With LAK on r²SCAN geometries, we obtain for a Zn atom (bonded to 4 O; 3.95 Å from the defect) at an O vacancy holding one H (charge -1; as H on metal; the missing O was bonded to 2 Ga and 1 Zn; nearest metals Ga at 1.6 Å, Zn at 2.0 Å, In at 3.0 Å, Zn at 3.2 Å and Zn at 3.4 Å) in amorphous In-Ga-Zn-O (In:Ga:Zn = 1:1:2) (remark: such values missed their lab check; a learned potential made the glass; it may ionize in a larger cell; metals trap two of the electrons, and in HSE06 such forms are almost never as stable as charge +1; includes a lasting rearrangement of the glass) a C_Q(⁶⁷Zn) of -15.6 MHz.

With DFT-HSE06, we obtain for interstitial H near the interface of amorphous HfO2 on amorphous SiO2 (0.8 Å into the amorphous SiO2 from interface 1, bonded to 1 O at charge +1, bonded to 1 Hf at charge -1) (remark: one site in one model; the H stays a proton, with its electrons on the stack's own atoms; this method missed its lab check) an isotropic part of the 177Hf hyperfine tensor at the atom with the largest spin, charge state 0 of 244.4 MHz.

With a mean-field microkinetic model on r²SCAN+rVV10//rev-vdW-DF2 (worse than guessing on published processes), we obtain for Rh-on-Rh(111) thermal ALD (Rh(hfac)(CO)2 → H2) (doses: 10 Pa for 2 s then 100 Pa for 10 s, with 5 s purges, hfac: hexafluoroacetylacetonate) (remark: this model missed its lab check; the model has no sink for the precursor's carbon, so any that stays limits growth; no sign that the precursor is stable; the slab's lower magnetic state isn't used) a maximum ALD window temperature in a 50–400 °C scan of 400 °C.

With r²SCAN-D4//ωB97X-D3(BJ), we obtain for gaseous CF2Cl2 (name: dichlorodifluoromethane) an adiabatic ionization energy (AIE) of 11.30 eV.

Calculations on the reaction O-H* + MoO2Cl2 → O-MoO2Cl* + HCl at a full inhibitor layer of (dimethylamino)trimethylsilane (bound by SiMe3(NMe2) + H* → SiC3H9* + C2H7N; 2.5 per nm²), less one molecule per cell, on a-HfO2 with a surface OH coverage of 6.7 per nm² (1.19 nm² cell) with optB88-vdW//r²SCAN+rVV10 (remark: not checked against measurements; one patch of a glass that a learned potential made) yield a TS energy relative to separated reactants of -0.78 eV, an activation barrier relative to the adsorbed state of 0.69 eV, a ΔETS, inhibited minus uninhibited surface, each at its best site of 0.19 eV, an adsorbed-product state energy with respect to the isolated reactants of -1.20 eV and an overall energy change of reaction from isolated reactants to isolated products of -0.72 eV.

Calculations on layered hexagonal (held flat) GaN with Zn on 12.5% of the cation sites and Si on 12.5% of the cation sites (stress-free, one quasi-random Ga36Zn6Si6N48 cell) with HSE06 on r²SCAN+rVV10 geometries (remark: this method missed its lab check) yield a computed band gap Eg (counting any defect levels) of 2.39 eV.

With ωB97M-V//r²SCAN+rVV10, we obtain for the reaction Al(CH3)3(g) + H* → Al(CH3)2* + CH4(g) (exchange with a surface group; the molecule's C atom bonds to the surface group's H atom, and the rest of the molecule stays on the surface) at a surface Al atom on H-covered AlN(0001) (H on three top atoms in four, 1.00 nm² cell) (remark: not checked against measurements; other bonds change too) an activation barrier from the start of the path of 2.32 eV, a transition state energy with respect to the isolated reactants of 0.25 eV and a reverse barrier height with respect to the products in their adsorbed state of 2.21 eV.

With PBEsol on rescaled r²SCAN geometries, we obtain for a free-standing [111] nanowire (d = 1.73 nm) of columbium (space group Im-3m) (37 atoms per repeat, 300 K, current along the wire) (remark: not checked against measurements; functionals differ widely on its moments; its moments gain little, and may vanish with more k-points; the k-mesh may miscount a channel) a ballistic conductance at -0.2 eV relative to the Fermi level of 28.2 G₀, a ballistic conductance at -0.1 eV relative to the Fermi level of 23.8 G₀, a ballistic conductance at +0.1 eV relative to the Fermi level of 26.1 G₀ and a ballistic conductance at +0.2 eV relative to the Fermi level of 24.3 G₀.

Calculations on paired Y_Hf and V_O at the 180° DW on (100) in o-HfO2 (Pca2_1) (with the tetragonal pattern kept and the polar layers in register, charge +1, defect at (0, 0, 0) and (0.25, -0.25, 0.25) of the non-polar parent's cell, 3-fold O site, one defect per 51 Å² of wall) with PBEsol on r²SCAN+rVV10 geometries (remark: not checked against measurements; the defect changes its form as the wall passes; uncorrected for its images' field, which can attract the wall) yield a magnitude of the defect energy difference between the two domains of 0.134 eV.

Calculations on tetragonal (P42/nmc) ZrO2 with Fe on 6.25% of the cation sites and compensating vacancies on 1.56% of the O sites (stress-free, one quasi-random Zr30Fe2O63 cell) with r²SCAN+rVV10 (remark: this method missed its lab check; the cell is held, and may deform if free) yield an εr^S (static, mean) of 49.7, a smallest principal value of εr^S (static) of 19.8, an intermediate principal value of the clamped static dielectric tensor of 56.8 and a highest principal component of the static clamped-strain permittivity of 72.5.

Calculations on SiCl2 on clean TiN(100) (coverage 0.86 per nm², intact) with rev-vdW-DF2 yield a shortest Si(adsorbate)-Ti(surface) bond length of 2.49 angstrom.

With r²SCAN ΔSCF, we obtain for a Ga atom (with a share of the trapped electrons; neighbours O at 1.90, 1.90, 1.92 and 2.25 Å; nearest metal Ga at 2.48 Å; 1.78 Å from the defect) at an O vacancy (charge 0; the missing O was bonded to 4 Ga; nearest metals Ga at 1.5 Å, Ga at 1.8 Å, Ga at 2.3 Å, Ga at 2.3 Å and Ga at 3.4 Å) in Ga2O3 in the amorphous phase (remark: not checked against measurements; a learned potential made the glass) a ΔEB(Ga 2p) with respect to the pristine-film Ga average of -0.62 eV.

With HSE06 on r²SCAN geometries, we obtain for an O atom (neighbours Ga at 1.87 Å (which has 3 O), Zn at 1.96 Å (4 O), Zn at 2.08 Å (4 O), In at 2.18 Å (6 O); 2.85 Å from the defect) at an O vacancy (charge +1; the missing O was bonded to 3 Ga; nearest metals Ga at 1.8 Å, Ga at 1.9 Å, Ga at 2.1 Å, Zn at 2.7 Å and Ga at 3.6 Å) in amorphous In-Ga-Zn-O (In:Ga:Zn = 1:2:1) (remark: not checked against measurements; a learned potential made the glass; this form is never the stable one in HSE06) an A_iso(¹⁷O) of -59.8 MHz, a ¹⁷O hyperfine tensor eigenvalue closest to zero of -48.3 MHz, a ¹⁷O hyperfine tensor eigenvalue of second-largest magnitude of -48.7 MHz and a largest-magnitude principal component of the oxygen-17 hyperfine interaction of -82.4 MHz.

With DFT-HSE06, we obtain for amorphous InGaZnO4 (quenching rate = 3 K/ps) with one O atom replaced by F (at an O site originally bonded to Ga at 1.88 Å, Zn at 2.02 Å, Zn at 2.10 Å, In at 2.29 Å, Fermi level at the conduction band minimum, against ½F2 and ½O2) (remark: a learned potential made the glass; not checked against measurements; one site in one model; the ion has left its site, so it's more like an interstitial near a neutral vacancy) an energy required to form the defect in charge state -1 of 0.62 eV.

Calculations on Ru(0001)-adsorbed Si(CH3)(OC(CF3)(CHC(CF3)(O))) with r²SCAN+rVV10//rev-vdW-DF2 (remark: the same calculation in rev-vdW-DF2 missed its lab check) yield an E_form relative to CH4, SiH4, H2O, HF and H2 gases of 6.26 eV.

Calculations on MoN(PF3)(ad) → Mo(PF3)(ad) + N(ad) on β-Mo2N(001) (Mo/N-terminated) with rev-vdW-DF2 yield a Mo-N separation at the saddle point for the dissociating bond of 2.69 angstrom, a magnitude of the imaginary frequency at the transition state in the rigid-slab approximation of 30 cm^-1, a q_Bader(ads) at the TS of -1.41 e and a zero-point energy correction to the forward activation energy of -0.05 eV.

Calculations on the reaction [C4H9S]* + SiH2I2 → I* + [C4H9S]SiH2I* at a full inhibitor layer of butanethiol (bound by BuSH → C4H9S* + ½ H2; 6.1 per nm²) on clean (111) surface of copper (1.48 nm² cell) with r²SCAN+rVV10 (remark: not checked against measurements; a higher saddle may lie on the way; an inhibitor lifts off the surface, over an unknown barrier; includes a rearrangement of the surface; the top may be a constrained point on the way into the layer) yield a TS energy relative to separated reactants of 2.44 eV.

With RPBE-D3//r²SCAN+rVV10, we obtain for hexafluorobutadiene adsorbed on Si0.5Ge0.5(100)-(2×1), with one H on each dimer atom (coverage 0.82 per nm², intact) (remark: not checked against measurements; one random arrangement of the alloy; at best metastable, as a reacted form is lower in r2SCAN+rVV10) an adsorption energy, defined as E(adsorbate/surface) − E(surface) − E(free adsorbate) of -0.23 eV.

Calculations on wurtzite Ga0.75Sc0.25N with Gd on 12.5% of the cation sites (stress-free, one quasi-random Ga30Sc12Gd6N48 cell) with r²SCAN+rVV10 (remark: not checked against measurements) yield a unit-cell edge length a of 3.366 angstrom and a lattice constant c of 5.207 angstrom.

Calculations on one NH3 molecule in amorphous C96H54 (a-C:H, [H] = 36 at.%) (at one cell's lowest site, centred 2.31 Å from the nearest atom of the undisturbed glass, closest contact H to H 2.04 Å) with r²SCAN+rVV10 (remark: not checked against measurements; the glass is a bond-switching model; for the intact gas, which may also react with the glass) yield a solution energy E_sol (gas-phase reference, negative = bound) of -0.39 eV and a zero-point energy correction to the solution energy of 0.08 eV.

With r²SCAN+rVV10, we obtain for Mo(CO)6 on clean NiSi(010) (Pnma setting, b the shortest axis) (coverage 0.89 per nm², intact) (remark: the thin slab distorts; the surface is metastable, as it has a lower form; at best metastable, as a reacted form is lower in r2SCAN+rVV10; a bond of the surface opens) a total Bader charge summed over the adsorbate atoms, net of nuclear charge of -2.38 e and a Φ(with adsorbate) − Φ(without adsorbate) of 0.17 eV.

With RPBE ΔSCF on r²SCAN+rVV10 geometries, we obtain for an O atom (bonded to C, and to 2 Mo of the surface) of intact adsorbed MeCHO on Mo(110) surface with a 1/2 ML (2×1) oxygen overlayer in threefold sites (coverage 0.89 per nm²) a BE(O 1s) relative to the Fermi edge with single-line experimental calibration of 531.19 eV.

Calculations on monoclinic (P21/c) HfO2 with Sc on 12.5% of the cation sites and F on 6.25% of the anion sites (stress-free, one quasi-random Hf28Sc4O60F4 cell) with DFT-PBEsol (remark: not checked against measurements) yield a mean optical dielectric constant of 4.80.

Calculations on the reaction Hf(OtBu)4 → Hf(OtBu)3* + OtBu* (Hf(OtBu)4 = tetrakis(tert-butoxo)hafnium) on clean (111) surface of platinum (1.67 nm² cell) with RPBE//r²SCAN+rVV10 (remark: r2SCAN+rVV10 missed its lab check on barriers; its electronic state is in doubt; the saddle may be that of another motion) yield an activation barrier relative to the adsorbed state of 0.54 eV and a TS energy relative to separated reactants of 2.78 eV.

With ωB97M-V//ωB97X-D3(BJ), we obtain for gaseous NbFCl2 (name: dichlorofluoroniobium) a lowest-energy spin multiplicity of 3.

Calculations on one Ni atom on free-standing monolayer 1T-PtSe2 with one Pt vacancy (where it lands from below) with r²SCAN+rVV10 yield a QTAIM charge of Ni of 0.39 e, a m_Hirshfeld(Ni) of 0.73 Bohr magnetons, a total magnetic moment of 0 Bohr magnetons, a nearest-neighbor Ni–Se distance of 2.31 angstrom and a nearest-neighbor Ni–Pt distance of 2.42 angstrom.

Calculations on SiH4 adsorbed on Si-terminated C54-TiSi2(111) precovered with 3.7 N(CH3)2 per nm² (1.36 nm² cell) with rev-vdW-DF2 (remark: an adsorbed state may be short-lived; it may split as it lands) yield a r(Si–H) within the adsorbate of 1.49 angstrom.

Calculations on GaN (space group P63mc) doped with 1.2×10²¹ cm⁻³ Zn (2.78% of the Ga sublattice) (periodic array of neutral dopants, at the undoped r2SCAN lattice, no spin-orbit coupling) with DFT-r2SCAN (remark: not checked against measurements; one dopant per cell can't show mixed charge states) yield a free-hole count per dopant of 1.

Calculations on SiH2I2 on the hydroxylated (-111) facet of monoclinic-phase ZrO2 bearing 4.5 bridging OH nm⁻² (coverage 0.75 per nm², reacted: split into SiH2 (on O and Zr), I (on Zr) and I (unbound), 2 I-Si bonds opened) with HSE06-D3//r²SCAN+rVV10 (remark: not checked against measurements; other products may be lower) yield an E_ads for reactive adsorption from the gas phase (negative if exothermic) of -3.16 eV.

Calculations on Ti/C co-substituted wurtzite Al0.67Sc0.33N (8.33% of cation sites Ti, 8.33% of anion sites C) (stress-free, one quasi-random Al28Sc16Ti4C4N44 cell) with r²SCAN+rVV10 (remark: this method missed its lab check) yield an electronic dielectric constant in the basal plane of 5.58 and a high-frequency dielectric constant parallel to the c axis of 5.95.

Calculations on the band of the Si-H stretch of SiH bonded to three Si (one mode per cell) at the reacting site after the step SiH4(g) → SiH3* + H* (at the two atoms of one dimer (bare Si and bare Si)) on adsorbate-free Si(001)-(2x1) (2.4 nm² cell) with rev-vdW-DF2 (remark: the product may have lower forms) yield a mean internuclear distance r of the bonds taking part in the stretch of 1.506 angstrom.

Calculations on a pair of neutral Mn and Br atoms in vacuum (lowest electronic state found, relative to the separate atoms) with scalar-relativistic Hartree-Fock (remark: not checked against measurements) yield a pair interaction energy at an interatomic distance of 0.6 Å of 814.9 eV, a pair interaction energy at an interatomic distance of 0.7 Å of 491.2 eV, a pair interaction energy at an interatomic distance of 0.8 Å of 301.5 eV, a pair interaction energy at an interatomic distance of 0.9 Å of 187.5 eV, a pair interaction energy at an interatomic distance of 1 Å of 119.7 eV and a pair interaction energy at an interatomic distance of 1.1 Å of 77.97 eV.